AgAl4Co2Ni (C2/m), cobalt-site iridium (Ir_Co), substitution level 1/8 / hybrid DFT (HSE06) / DOS within ~0.4 eV of E_F: 0.295 states/eV per atom